Simulation summary

Calculations on a freestanding (111)-oriented HfO2 thin film 5 cation layers thick, cut from the ferroelectric orthorhombic Pca2_1 phase (P ∥ c, 4 H2O(ads) per face, 45 Å² cell) with r²SCAN+rVV10 (remark: the same calculation in HSE06 missed its lab check; some molecules are loosely bound and turn easily; sensitive to the arrangement of H; the k-mesh can miss a band edge) yield a bulk-referenced IP on the positive side of the polarization of 4.99 eV and an IP (bulk VBM, P⁻ surface) of 6.74 eV. Calculations on a vacuum-separated ZrO2 (-111) slab containing 5 cation layers and constructed from the monoclinic structure (space group P21/c) (bare slab, in-plane cell relaxed, areas from the unrelaxed cell) with r²SCAN+rVV10 (remark: the same calculation in HSE06 missed its lab check; the k-mesh can miss a band edge) yield an ionisation energy from the bulk band edge (mean of both faces) of 7.16 eV. Calculations on a freestanding (101)-oriented Hf0.5Zr0.5O2 thin film 12 cation layers thick, cut from the ferroelectric orthorhombic Pca2_1 phase (c as the polar axis, Hf layers alternating with Zr layers, 37 Å² surface cell with 1 H⁺ bound to the negative side and 1 OH⁻ to the positive side) with r²SCAN+rVV10 (remark: the same calculation in HSE06 missed its lab check; sensitive to the arrangement of H; the k-mesh can miss a band edge) yield a bulk-referenced IP on the positive side of the polarization of 6.34 eV and an IP (bulk VBM, P⁻ surface) of 5.91 eV.